DFT results

At the r2SCAN+rVV10 level, In$_2$Bi in P6$_3$/mmc shows a ΔH$_f$ of 0.02 eV/atom.

According to r2SCAN+rVV10, InTi3Se6 in P-3m1 has a ΔH$_f$ of -1.18 eV/atom.

At the r2SCAN+rVV10 level, RbMg$_4$P$_3$ in P4/mmm shows a ΔH$_f$ of -0.79 eV/atom.

At the r²SCAN level, Cs2Ag3In in Pmma shows a ΔH$_f$ of -0.06 eV/atom.